Computed values

r2SCAN+rVV10 run on W3MoSe4S4 [P3m1] finished: V/N = 19 Å3/atom
DFT (r2SCAN) run on Er3Fe2Ge3 [Cmcm] finished: V/N = 19 Å3/atom
DFT (r2SCAN) run on Cs3Rb2KF6 [C2/m] finished: V/N = 24 Å3/atom
DFT (r2SCAN) run on Sr2Ir2Ga3 [C2/m] finished: V/N = 21 Å3/atom